Computed values

HISS + transition-state theory with a kT/h prefactor run on Si dangling bond with two Si and one O back bonds near the Si(001)/Al₂O₃ interface, 0.6 Å into the Si from interface 2, the lower (001) face of Si against Al2O3, total charge 0, reaction: Si-H → bare Si + H on a nearby anion (remark: one path at one site in one model; the same calculation in HSE06 missed its lab check) finished: lg(k_f/s⁻¹), ZPE-corrected, at 125 °C = -16.6, lg(k_f/s⁻¹), ZPE-corrected, at 400 °C = -4.3, zero-point-corrected log10 of the reverse reaction rate in s⁻¹ at 125 °C = 9.5, zero-point-corrected log10 of the reverse reaction rate in s⁻¹ at 400 °C = 11.1
r2SCAN+rVV10 + transition-state theory with a kT/h prefactor run on regular Si-O bond near the HfO₂/Si(001) interface, 0.4 Å into the Si from interface 1, the upper (001) face of Si against HfO2, total charge 0, reaction: Si-O + H2O → Si-OH + H-O (remark: one path at one site in one model; the bonds that change differ from those named; not checked against measurements) finished: lg(k_f/s⁻¹), ZPE-corrected, at 125 °C = -5.1, lg(k_f/s⁻¹), ZPE-corrected, at 400 °C = 2.5, zero-point-corrected log10 of the reverse reaction rate in s⁻¹ at 125 °C = 3.8, zero-point-corrected log10 of the reverse reaction rate in s⁻¹ at 400 °C = 7.7
r2SCAN+rVV10 + transition-state theory with a kT/h prefactor run on a Ge dangling bond (backed by two Si and one Ge) near the interface of SiO2 on relaxed Si0.25Ge0.75(001), 1.4 Å into the Si0.25Ge0.75 from interface 1, total charge 0, reaction: Ge• + HCl → Ge-Cl + H (remark: one path at one site in one model; the released atom ends up bonded, not free; not checked against measurements) finished: lg(k_f/s⁻¹), ZPE-corrected, at 125 °C = 3.3, lg(k_f/s⁻¹), ZPE-corrected, at 400 °C = 7.4, zero-point-corrected log10 of the reverse reaction rate in s⁻¹ at 125 °C = 0.7, zero-point-corrected log10 of the reverse reaction rate in s⁻¹ at 400 °C = 5.9
HISS + transition-state theory with a kT/h prefactor run on regular Si–O bond near the SiO₂/Al₀.₂₅Ga₀.₇₅N interface on the polar faces, 1.6 Å into the amorphous SiO2 from interface 1, the metal face, (0001), of Al0.25Ga0.75N against SiO2, total charge 0, reaction: Si-O + H2O → Si-OH + H-O (remark: one path at one site in one model; the molecule starts bonded to another atom; may include a change elsewhere in the stack; not checked against measurements) finished: lg(k_f/s⁻¹), ZPE-corrected, at 125 °C = -12.4, lg(k_f/s⁻¹), ZPE-corrected, at 400 °C = -1.8
HISS + transition-state theory with a kT/h prefactor run on missing oxygen atom near the interface of o-HfO₂(100) on a-SiO₂, 0.6 Å into the amorphous SiO2 from interface 1, total charge +1, reaction: H in the O vacancy → the vacancy + H on a nearby anion (remark: one path at one site in one model; not checked against measurements) finished: lg(k_f/s⁻¹), ZPE-corrected, at 125 °C = -19.0, lg(k_f/s⁻¹), ZPE-corrected, at 400 °C = -5.7, zero-point-corrected log10 of the reverse reaction rate in s⁻¹ at 125 °C = 7.1, zero-point-corrected log10 of the reverse reaction rate in s⁻¹ at 400 °C = 9.7
r2SCAN + transition-state theory with a kT/h prefactor run on missing N atom near the interface of a HfO₂ film on GaN(0001), 0.9 Å into the GaN from interface 2, the N face, (000-1), of GaN against HfO2, total charge +2, reaction: H in the N vacancy → the vacancy + H on a nearby anion (remark: one path at one site in one model; not checked against measurements) finished: lg(k_f/s⁻¹), ZPE-corrected, at 125 °C = -11.4, lg(k_f/s⁻¹), ZPE-corrected, at 400 °C = -1.3
HISS + transition-state theory with a kT/h prefactor run on missing oxygen atom near the interface of o-HfO₂(100) on a-Al₂O₃, 0.7 Å into the amorphous Al2O3 from interface 1, total charge +1, reaction: H in the O vacancy → the vacancy + H on a nearby anion (remark: one path at one site in one model; an end point may not be fully relaxed; not checked against measurements) finished: lg(k_f/s⁻¹), ZPE-corrected, at 125 °C = -36.0, lg(k_f/s⁻¹), ZPE-corrected, at 400 °C = -15.8
HISS + transition-state theory with a kT/h prefactor run on near-interface As dangling bond back-bonded to three Ga atoms in HfO₂/GaAs(110), 1.3 Å into the GaAs from interface 1, the upper (110) face of GaAs against HfO2, total charge +1, reaction: As-H + H on an anion → bare As + H2 (remark: one path at one site in one model; an end point may not be fully relaxed; more than one step, with one saddle converged; HSE06 and r2SCAN have different tops; not checked against measurements) finished: lg(k_f/s⁻¹), ZPE-corrected, at 125 °C = -10.2, lg(k_f/s⁻¹), ZPE-corrected, at 400 °C = -0.5
r2SCAN+rVV10 + transition-state theory with a kT/h prefactor run on ordinary bond between two Si atoms near the SiO₂/Si(001) boundary in model 2, 1.9 Å into the Si from interface 1, total charge 0, reaction: Si-Si + HCl → Si-Cl + H-Si (remark: one path at one site in one model; not checked against measurements) finished: lg(k_f/s⁻¹), ZPE-corrected, at 125 °C = 3.8, lg(k_f/s⁻¹), ZPE-corrected, at 400 °C = 7.7, zero-point-corrected log10 of the reverse reaction rate in s⁻¹ at 125 °C = -2.8, zero-point-corrected log10 of the reverse reaction rate in s⁻¹ at 400 °C = 3.8
HSE06 + transition-state theory with a kT/h prefactor run on Ge dangling bond backed by two Si and one Ge near the interface of SiO₂ on relaxed Si₀.₅Ge₀.₅(001), 0.5 Å into the Si0.5Ge0.5 from interface 2, total charge 0, reaction: Ge-H + H2O → Ge-OH + H2 (remark: one path at one site in one model; not checked against measurements) finished: lg(k_f/s⁻¹), ZPE-corrected, at 125 °C = -13.6, lg(k_f/s⁻¹), ZPE-corrected, at 400 °C = -2.6
HSE06+D3(BJ) + transition-state theory with a kT/h prefactor run on O vacancy near the a-Al₂O₃/monolayer-MoS₂ interface, 6.2 Å into the amorphous Al2O3 from interface 1, total charge +1, reaction: H in the O vacancy → the vacancy + H on a nearby anion (remark: one path at one site in one model; may include a change elsewhere in the stack; not checked against measurements) finished: lg(k_f/s⁻¹), ZPE-corrected, at 125 °C = -25.3, lg(k_f/s⁻¹), ZPE-corrected, at 400 °C = -9.5, zero-point-corrected log10 of the reverse reaction rate in s⁻¹ at 125 °C = 4.3, zero-point-corrected log10 of the reverse reaction rate in s⁻¹ at 400 °C = 8.0
HSE06 + transition-state theory with a kT/h prefactor run on regular Si-O bond near the interface of HfO₂/SiO₂ on Si(110), 1.0 Å into the amorphous SiO2 from interface 1, the upper (110) face of Si against SiO2, total charge 0, reaction: among the atoms of Si-O + H2O, a step that breaks O-H and forms O-H, O-Hf and Si-O (remark: one path at one site in one model; a more direct path may be much lower; an end point may not be fully relaxed; may include a change elsewhere in the stack; not checked against measurements) finished: lg(k_f/s⁻¹), ZPE-corrected, at 125 °C = 5.7, lg(k_f/s⁻¹), ZPE-corrected, at 400 °C = 8.8, zero-point-corrected log10 of the reverse reaction rate in s⁻¹ at 125 °C = 10.0, zero-point-corrected log10 of the reverse reaction rate in s⁻¹ at 400 °C = 11.4